When Ag$_{3}$Au$_{8}$ in C2/m is calculated with DFT (r2SCAN), the net magnetization is 0.00 Bohr magnetons per atom. We ran hybrid DFT (HSE06) on RbNaCu2O4 in Pnma and found that its calculated smallest direct gap is 3.14 eV. We ran DFT (r2SCAN) on Gd$_{12}$Al$_{16}$Si$_{3}$O$_{48}$ in R3 and found that its compression modulus is 172 GPa. When AgZn2AlSe3S in Cm (carriers: holes) is calculated with hybrid DFT (HSE06), the smallest eigenvalue of the HSE06 hole effective mass tensor is 0.68 m₀, the maximum effective mass of holes over all directions with the HSE06 hybrid functional is 1.29 m₀, the assured hole DOS mass m$_{dh}$ calculated with the HSE06 hybrid functional is 0.84 m₀, the valence band complexity factor N$_{v}$*K* from HSE06 is 1.0, the assured hole complexity factor calculated with the HSE06 hybrid functional is 1.0 and the minimum vertical separation between the two highest valence bands near the VBM (HSE06) is 0.07 eV. We ran RPA on RPBE's orbitals, for r²SCAN's lowest face on Ni$_{2}$TaAl in Fm$\bar{3}$m and found that its surface energy in the random phase approximation is 2.33 J/m2. When Cs$_{7}$SiAs$_{7}$S$_{15}$ in P1 is calculated with r²SCAN+rVV10, the mass density is 3.45 g/cm³, the formation energy with respect to competing phases is 50 meV atom⁻¹ and the cohesive energy of the solid is 3.39 eV atom⁻¹. We ran r²SCAN+rVV10 on Tl$_{3}$Zn$_{2}$Ta$_{3}$O$_{14}$ in R$\bar{3}$m and found that its calculated energy band gap is 0.93 eV. We ran DFT (r2SCAN) on Sr$_{11}$CaGdBi$_{11}$Cu$_{12}$S$_{36}$ in Pm and found that its mass density is 5.57 g/cm³, its formation energy with respect to competing phases is 9 meV atom⁻¹ and its cohesive energy of the solid is 3.96 eV atom⁻¹.